Compound & Symmetry & System & Theory & Remark & Absorption coefficient at 230 nm with SOC [per μm] \\
\hline
MgTeCl6 & #146 & gap: G0W0, wavelength: 230, thickness: 500 & r2SCAN with spin-orbit coupling, by independent particles and with the shift to G0W0's gap & rough & 82.69 \\